DFT results

Within TM, YZrBi [I4/mmm, tetragonal] is found to have a volume of 26.0 Å³/atom. Within PBEsol, KSbS [P2₁/m, monoclinic] is found to have a bulk modulus of 16 GPa. HfSeH₂ [R3m, rhombohedral] (-2.25% (0001) biaxial strain) was studied in HSE06, where its lowest optical phonon at the zone centre (negative if imaginary) equals 180.2 cm⁻¹. lithium tetraiodoaluminate [I-4, tetragonal] was studied in N12 (remark: doubtful: it relaxed to a cell whose proportions differ from the given one's by over 8%), where its electron effective mass equals 0.64 m_e. Within MACE-MPA-0 (machine-learned potential), ordered Co₂Ga₀.₅Al₀.₅Sn [Pmmm, orthorhombic] (remark: without LO-TO splitting) is found to have a highest zone-center phonon of 293 cm-1. Within PBEsol, HgZnSSe [R3m] is found to have a volume of 23.8 Å³/atom. RbMg4P3 [P4/mmm] was studied in PBEsol, where its volume equals 23.9 Å³/atom. Within PBEsol, In₅Cu [P-3m1, trigonal] is found to have a density of states within about 0.2 eV of the Fermi level of 0.437 states/eV per atom, a Drude plasma energy (mean over directions) of 9.522 eV, a Drude plasma energy (in the basal plane) of 9.521 eV, a Drude plasma energy (along c) of 9.523 eV, a resistivity times mean free path, ρλ (mean over directions) of 7.536 10⁻¹⁶ Ω m² and a resistivity times mean free path, ρλ (in the basal plane) of 7.573 10⁻¹⁶ Ω m².